## TiIrPt2 (#123)
r2SCAN meta-GGA results
ΔE_f: -0.86 eV/atom

## InTaOI4 (#5)
r2SCAN+rVV10 results
ΔE_f: -1.05 eV/atom

## HgFeCl14 (C2)
r2SCAN+rVV10 results
ΔE_f: -0.42 eV/atom

## SmCo3Ga2 (#191)
r2SCAN meta-GGA results
ΔE_f: -0.29 eV/atom

## LiTb2FeO6 (#148)
r2SCAN+U results
ΔE_f: -2.75 eV/atom

## RbTlMnBr6 (#163)
r2SCAN+U+rVV10 results
ΔE_f: -0.96 eV/atom

## V4MnRu3 (#123)
r2SCAN meta-GGA results
ΔE_f: -0.29 eV/atom

## NaCuThS3 (#63)
r2SCAN meta-GGA results
ΔE_f: -1.60 eV/atom

## CsMn2PuCl8 (#148)
r2SCAN+U results
ΔE_f: -1.98 eV/atom

## K3IrCl7 (#8)
r2SCAN+rVV10 results
ΔE_f: -1.54 eV/atom

## KNaPaBr6 (#163)
r2SCAN+rVV10 results
ΔE_f: -1.79 eV/atom

## LaCu2GeSi (I4mm)
r2SCAN meta-GGA results
ΔE_f: -0.61 eV/atom

## BaMgIn2 (R-3m)
r2SCAN meta-GGA results
ΔE_f: -0.43 eV/atom

## Mn4Ni15Si (#123)
r2SCAN meta-GGA results
ΔE_f: -0.25 eV/atom

## RbGe2N3 (#36)
r2SCAN meta-GGA results
ΔE_f: -0.18 eV/atom

## La8Ge3AsTe4 (R-3m)
r2SCAN+rVV10 results
ΔE_f: -1.61 eV/atom

## Zr6RhZn5 (#71)
r2SCAN meta-GGA results
ΔE_f: -0.37 eV/atom

## CsICl4 (C2/c)
r2SCAN+rVV10 results
ΔE_f: -1.10 eV/atom

## LiTlZnSe2 (#12)
r2SCAN meta-GGA results
ΔE_f: -0.88 eV/atom

## Zr5Si4 (#193)
r2SCAN meta-GGA results
ΔE_f: -0.86 eV/atom
measured: Zr5Si4 (P41212): formation enthalpy = -195.3 kcal/mol (298 K)

## K2ZnP4O12 (#9)
r2SCAN meta-GGA results
ΔE_f: -2.35 eV/atom

## TmPS (#62)
r2SCAN meta-GGA results
ΔE_f: -1.79 eV/atom

## Pb5CdBr12 (#12)
r2SCAN+rVV10 results
ΔE_f: -1.01 eV/atom

## Pd2CuAgAu4 (P4/mmm)
r2SCAN meta-GGA results
ΔE_f: -0.10 eV/atom

## Pd6Cu5Se (Immm)
r2SCAN meta-GGA results
ΔE_f: -0.13 eV/atom

## Tm(NO3)3 (#14)
r2SCAN+rVV10 results
ΔE_f: -1.10 eV/atom

## RbSO4F (#2)
r2SCAN meta-GGA results
ΔE_f: -1.42 eV/atom

## YSc2Ru2 (#127)
r2SCAN meta-GGA results
ΔE_f: -0.39 eV/atom

## Tm6TeO12 (#148)
r2SCAN meta-GGA results
ΔE_f: -3.50 eV/atom

## YZrB4 (#191)
r2SCAN meta-GGA results
ΔE_f: -0.85 eV/atom

## MgWIr2 (#123)
r2SCAN meta-GGA results
ΔE_f: -0.38 eV/atom

## NbAlB4 (#191)
r2SCAN meta-GGA results
ΔE_f: -0.41 eV/atom